According to HSE06 (partly with r²SCAN force constants) + T-matrix and Boltzmann transport, a germanium dopant on a magnesium site in magnesium oxide (Fm3̄m, no. 225) (N_defect = 1E+20 cm-3, zero defect charge) (remark: the same calculation in r2SCAN missed its lab check) has a mean phonon-defect scattering rate (2 THz) of 0.61 ns⁻¹, a mean phonon-defect scattering rate (3 THz) of 6.3 ns⁻¹, a mean phonon-defect scattering rate (4 THz) of 150 ns⁻¹, a mean phonon-defect scattering rate (6 THz) of 94 ns⁻¹, a mean phonon-defect scattering rate (8 THz) of 99 ns⁻¹ and a mean phonon-defect scattering rate (12 THz) of 140 ns⁻¹.
At the HSE06+rVV10 on r²SCAN+rVV10 geometries level, isolated Mo atom on defective free-standing ML GaS (one V_S, upper face) (remark: not checked against measurements; a trap on the path costs more to leave; from below, a trap on the path costs more to leave; assumes that the spin changes freely) shows a barrier to pass through the sheet from where it lands (from above) of 2.11 eV and a barrier to pass through the sheet from where it lands (from below) of 0.78 eV.